Computed values

| crystal | system | functional | remark | mean inverse phonon lifetime at 2 THz from the defect mass difference alone [ns⁻¹] | mean inverse phonon lifetime at 3 THz from the defect mass difference alone [ns⁻¹] | mean inverse phonon lifetime at 4 THz from the defect mass difference alone [ns⁻¹] | mean inverse phonon lifetime at 6 THz from the defect mass difference alone [ns⁻¹] | mean inverse phonon lifetime at 8 THz from the defect mass difference alone [ns⁻¹] | mean inverse phonon lifetime at 12 THz from the defect mass difference alone [ns⁻¹] |
|---|---|---|---|---|---|---|---|---|---|
| 4H-SiC | Al_C, 4H polytype, C(h) site, q = -1, no phonon-carrier scattering, defect concentration 1×10²⁰ cm⁻³ | r2SCAN + T-matrix and Boltzmann transport | this method missed its lab check on dopants that give free carriers | 0.021 | 0.11 | 0.38 | 2.5 | 15 | 11 |